First-principles data

DFT-PBEsol predicts that the (11-20) surface of gamma-MoC in P-6m2 (7.2 Å film) has a density of states within about 0.2 eV of the Fermi level of 0.459 states/eV per atom.
DFT-r2SCAN gives orthorhombic NiGe in Pnma a density of states within about 0.2 eV of the Fermi level of 0.276 states/eV per atom.
DFT-PBE gives a slab cut parallel to the (110) plane of BCV₂ (≈8-Å-thick layer, film plane {100} in the underlying cubic frame) a density of states within about 0.2 eV of the Fermi level of 0.432 states/eV per atom.
DFT-PBE predicts that a (112̄0) slab of BInP₂ in P3m1, #156 (t_film = 5.5 Å) has a density of states within about 0.2 eV of the Fermi level of 0.305 states/eV per atom.
DFT-PBEsol gives a (112̄0) slab of AlB2-type B₂Hf in P6/mmm, #191 (t_film = 6.3 Å) a density of states within about 0.2 eV of the Fermi level of 0.362 states/eV per atom.
DFT-PBEsol gives a (100) slab of MoN₂W in Pnnm, #58 (t_film = 9.8 Å) a density of states within about 0.2 eV of the Fermi level of 0.464 states/eV per atom.
RPBE gives a (111) slab of fcc Ru (t_film = 4.3 Å) a density of states within about 0.2 eV of the Fermi level of 1.468 states/eV per atom.
WC gives AuPt in P6̄m2, #187 a density of states within about 0.2 eV of the Fermi level of 0.514 states/eV per atom and a mean Fermi velocity of 7.215 10⁵ m/s.
RPBE gives CdMn₃Te₄ in P3̄m1, #164 (remark: not the ground state) a density of states within about 0.2 eV of the Fermi level of 0.543 states/eV per atom, a spin polarisation near the Fermi level of 24.18 % and a largest spin moment on one atom of 4.175 μB.
DFT-PBE gives a (111) slab of CaSr₃ in Pm3̄m, #221 (t_film = 13.6 Å) (remark: doubtful) a density of states within about 0.2 eV of the Fermi level of 1.266 states/eV per atom.
DFT-PBE gives a (001) slab of P₄Ta in C2/c, #15 (t_film = 11.1 Å) a density of states within about 0.2 eV of the Fermi level of 0.395 states/eV per atom.
DFT-PBEsol predicts that a (001) slab of rock-salt CNb (t_film = 17.8 Å) has a density of states within about 0.2 eV of the Fermi level of 0.380 states/eV per atom.
DFT-PBEsol gives a (001) slab of Au₂Ni₃Sn₂ in C2/m, #12 (t_film = 15.1 Å) a density of states within about 0.2 eV of the Fermi level of 0.736 states/eV per atom.
DFT-PBE predicts that a (110) slab of Heusler AlRu₂Ti (t_film = 8.5 Å) has a density of states within about 0.2 eV of the Fermi level of 0.698 states/eV per atom.
DFT-PBE predicts that a (110) slab of HfN₃Zr₂ in I4/mmm, #139 (t_film = 6.8 Å) has a density of states within about 0.2 eV of the Fermi level of 0.308 states/eV per atom.
DFT-PBE gives a (010) slab of C₂TiZr in Pmmn, #59 (t_film = 4.6 Å) (remark: doubtful) a density of states within about 0.2 eV of the Fermi level of 0.146 states/eV per atom.